First-principles data

the gas-phase ligand exchange Rh(CH2CHCH2)3 + AlCl3 → Rh(CH2CHCH2)2Cl + Al(CH2CHCH2)Cl2; ωB97M-V//ωB97X-D3(BJ); quantum tunnelling correction factor at 100 °C from the Eckart model for the highest transition state: 1; quantum tunnelling correction factor at 200 °C from the Eckart model for the highest transition state: 1; quantum tunnelling correction factor at 300 °C from the Eckart model for the highest transition state: 1; quantum tunnelling correction factor at 400 °C from the Eckart model for the highest transition state: 1
reaction of Pt(CH2CHCH2)2 with SiH4 to form Pt(CH2CHCH2)(SiH3) and CH3CHCH2 in the gas phase; ωB97M-V//ωB97X-D3(BJ); quantum tunnelling correction factor at 100 °C from the Eckart model for the highest transition state: 1; quantum tunnelling correction factor at 200 °C from the Eckart model for the highest transition state: 1; quantum tunnelling correction factor at 300 °C from the Eckart model for the highest transition state: 1; quantum tunnelling correction factor at 400 °C from the Eckart model for the highest transition state: 1
gas-phase reaction HfI4 + cyclo[CH2SiH2CH2SiH2] → Hf(CH2SiH2CH2SiH2I)I3, second reactant: a molecular model of a carbosilane ring of two Si; surface modeled: a low-k organosilicate; ωB97M-V//ωB97X-D3(BJ) (remark: another of the model's groups binds in the highest saddle, which may lie too low); quantum tunnelling correction factor at 100 °C from the Eckart model for the highest transition state: 1; quantum tunnelling correction factor at 200 °C from the Eckart model for the highest transition state: 1; quantum tunnelling correction factor at 300 °C from the Eckart model for the highest transition state: 1; quantum tunnelling correction factor at 400 °C from the Eckart model for the highest transition state: 1
vapor-phase reaction of the amidinate Rh(Me-amd)(CO)2 with HCl yielding RhH(Me-amd)Cl(CO)2, Me-amd: N,N'-dimethylacetamidinate; ωB97M-V//ωB97X-D3(BJ); quantum tunnelling correction factor at 100 °C from the Eckart model for the highest transition state: 1.4; quantum tunnelling correction factor at 200 °C from the Eckart model for the highest transition state: 1.2; quantum tunnelling correction factor at 300 °C from the Eckart model for the highest transition state: 1.1; quantum tunnelling correction factor at 400 °C from the Eckart model for the highest transition state: 1.1
gas-phase oxidative addition MoCp2 + NH3 → MoH(NH2)Cp2; ωB97M-V//ωB97X-D3(BJ); Eckart tunnelling factor κ for the highest singlet-path TS at 100 °C: 3.1; Eckart tunnelling factor κ for the highest singlet-path TS at 200 °C: 1.9; Eckart tunnelling factor κ for the highest singlet-path TS at 300 °C: 1.6; Eckart tunnelling factor κ for the highest singlet-path TS at 400 °C: 1.4
abstraction reaction SiHCl3 + H → SiCl3 + H2 in the gas phase; ωB97M-V//ωB97X-D3(BJ); quantum tunnelling correction factor at 100 °C from the Eckart model for the highest transition state: 2.1; quantum tunnelling correction factor at 200 °C from the Eckart model for the highest transition state: 1.6; quantum tunnelling correction factor at 300 °C from the Eckart model for the highest transition state: 1.4; quantum tunnelling correction factor at 400 °C from the Eckart model for the highest transition state: 1.3
gas-phase silylation Ni(CH2CHCH2)Cp + SiH4 → Ni(SiH3)Cp + CH3CHCH2; ωB97M-V//ωB97X-D3(BJ); Eckart tunnelling factor κ for the highest singlet-path TS at 100 °C: 1.5; Eckart tunnelling factor κ for the highest singlet-path TS at 200 °C: 1.3; Eckart tunnelling factor κ for the highest singlet-path TS at 300 °C: 1.2; Eckart tunnelling factor κ for the highest singlet-path TS at 400 °C: 1.1
ligand redistribution SiHCl3(g) + AlH(CH3)2(g) → SiH2Cl2(g) + Al(CH3)2Cl(g); ωB97M-V//ωB97X-D3(BJ); quantum tunnelling correction factor at 100 °C from the Eckart model for the highest transition state: 1; quantum tunnelling correction factor at 200 °C from the Eckart model for the highest transition state: 1; quantum tunnelling correction factor at 300 °C from the Eckart model for the highest transition state: 1; quantum tunnelling correction factor at 400 °C from the Eckart model for the highest transition state: 1